First-principles data

We ran DFT (LDA) on ScZnInO4 in R3m, no. 160 and found that its mean electron effective mass is 0.26 electron masses.
We ran DFT-PBEsol on CsPbF3 in Pm-3m (on the lattice of CsCaF3) and found that its mean electron effective mass is 0.30 electron masses.